Computed values

[SevenNet-0+D3(BJ) (machine-learned potential)] YScTa2O8 in P2: bulk modulus = 133 GPa
[PBE0] Al3Ga3As4Sb2 in Cm (remark: doubtful: it includes the strain energy of another functional's geometry): energy of mixing from Ga3As2Sb and Al3As2Sb in the Imm2 structure = 1.895 meV/atom
[PBEsol] In2NAs (11-20) in R3m, 3.9 Å slab: ionization potential = 5.26 eV
[WC] ordered Sn0.125Si0.875 in Pm, neutral silicon vacancy (site 6 of 14), 32-atom host supercell, Sn-rich regime (remark: doubtful: it includes the strain energy of another functional's geometry): formation energy = 2.11 eV